Computed values

crystal & space group & case & measured & method & remark & formation energy from the elements [eV atom⁻¹] \\
\hline
Sn₂MgSe₃ & P4/nmm, tetragonal & - & - & rev-vdW-DF2 & - & -0.5 \\
Zn₄SSe₃ & Pmm2, orthorhombic & - & - & rev-vdW-DF2 & - & -0.4 \\
BaFe4Cu5Sn4 & I4/mcm & - & - & PBE & - & 0.0 \\
wurtzite gallium mononitride & - & - & formation enthalpy = -160 kJ/mol & SCAN & - & -0.6 \\
Ga₃YN₄ & Cm, monoclinic & - & - & MACE-MPA-0 (machine-learned potential) & - & -0.6 \\
Sr2TiNbO6 & P4/mmm & - & - & PBEsol & - & -3.1 \\
Ir₅PdGe₂Si & Amm2, orthorhombic & - & - & PBEsol & - & -0.2 \\
Pb2HfTiO6 & P4mm & started as Cm & - & r²SCAN & doubtful: it includes the strain energy of another functional's geometry & -2.7 \\
Ti₂WMoAl₁₂ & P4/mmm, tetragonal & - & - & PBE & doubtful: it includes the strain energy of another functional's geometry & -0.3 \\
GeNbAsO6 & P312 & - & - & MACE-MPA-0 (machine-learned potential) & - & -1.8 \\
BaCaZr₂O₆ & Pm, monoclinic & - & - & LDA & - & -3.6 \\
GaBP2 & R3m & - & - & MACE-MPA-0 (machine-learned potential) & - & -0.1 \\
Ag₃AsO₃ & R3c, rhombohedral & - & - & PBEsol & doubtful & -0.6 \\
W₂S₃Se & P2₁/m, monoclinic & - & - & PBE+D3(BJ) & - & -0.9 \\
Al₃P₃N₈ & P-6, hexagonal & - & - & LDA & - & -1.0 \\
TiTa₂Nb₂N₅ & R3m, rhombohedral & - & - & r²SCAN & - & -1.2 \\